DFT results

Crystal; Case; Functional; Remark; Quadrupole coupling eQVzz/h of ⁶³Cu [MHz]; Field-gradient asymmetry η
α-Al2O3; zinc dopant on an aluminum site adjacent to a copper interstitial, charge +1, spin 1/2, about C1 symmetry, nucleus: Cu with 6 O at 1.95 to 2.09 Å, 1 Zn at 2.18 Å and 1 Al at 2.28 Å, part of the defect and with the most spin; HSE06; not checked against measurements; 127; 0.22